Calculated properties

| Compound | Space group | Case | Functional | Result |
|---|---|---|---|---|
| Y₆SiTe₃S₂ | C2/m, No. 12 | v_Y (q = 0) (site 2 of 2), cell size N_atoms = 36 | HSE06 | average DOS within approximately ±0.4 eV of the Fermi level 0.313 states/eV per atom |
| UPS | P4/nmm, No. 129 | v_U (q = 0), cell size N_atoms = 24 | r2SCAN | average DOS within approximately ±0.4 eV of the Fermi level 0.766 states/eV per atom; spin polarization P close to the Fermi level 66.35 %; cell spin magnetic moment 14.14 μ_B; largest on-site spin moment 2.006 μ_B |
| Y₂ScWHf₃N₈ | C2/m, No. 12 | - | r2SCAN | average DOS within approximately ±0.4 eV of the Fermi level 0.295 states/eV per atom; energy relative to the composition-weighted average of Sc₃WHf₃N₈ and Y₃WHf₃N₈ in their R3̄m forms 15.51 meV atom⁻¹ |
| TaW₃S₇Se | Pm, No. 6 | v_S (q = 0) (site 6 of 7), cell size N_atoms = 24 | r2SCAN+D3(BJ) | average DOS within approximately ±0.4 eV of the Fermi level 0.282 states/eV per atom |
| intermetallic TiNb₂Mo₅ | I4/mmm, No. 139 | Ta_Ti, sublattice concentration 1/4 | r2SCAN | average DOS within approximately ±0.4 eV of the Fermi level 0.706 states/eV per atom |
| zirconium tantalum silicide Zr₂Ta₃Si₄ | P2₁/c, No. 14 | v_Ta (q = 0) (14-fold site), cell size N_atoms = 36 | HSE06 | average DOS within approximately ±0.4 eV of the Fermi level 0.282 states/eV per atom |
| intermetallic Pd₅Ag₂ | C2/c, No. 15 | - | r2SCAN-L | average DOS within approximately ±0.4 eV of the Fermi level 1.308 states/eV per atom |
| L12 Pt3In | Pm-3m | - | PBEsol | average DOS within approximately ±0.4 eV of the Fermi level 0.695 states/eV per atom |